Simulation summary

Q: What does r²SCAN+rVV10 give for the band of the Si-O stretch of OH bonded to Si (2 modes per cell) at the reacting site after the step Hf-O-H* + GaMe3 → Hf-O-GaMe2* + CH4 (earlier: HfCl4 binds at O-H and loses Cl as HCl, then H2O replaces the grafted group's Cl with OH, releasing HCl (three times)) on SiO2(101) (α-cristobalite, 4.9 single silanols/nm²) (cell area 1.6 nm²) (remark: the product may have lower forms)?
A: The mean length of the bonds involved in the stretch is 1.614 Å, the axial component of the bond's Cartesian interatomic force constant is 28.1 eV/Å² and the proportion of the band due to the named motion is 73 %.